Computed values

| Formula | Case | Method | Remark | Mean ICOHP of the intact back bonds to Si before the modification (lifted surface C bonded to 1 H of the added atoms) [eV] | Mean ICOHP of the intact back bonds to Si after the modification (lifted surface C bonded to 1 H of the added atoms) [eV] |
|---|---|---|---|---|---|
| 4H-SiC(0001), with one H on each top Si atom, after adsorbing 4.1 HCl per nm² | 0.98 nm² cell | r²SCAN+rVV10 | a rebuilt layer, which a real surface needn't reach; from a provisional projection; on the hexagonally stacked one of this polytype's two terraces | -7.02 | -7.03 |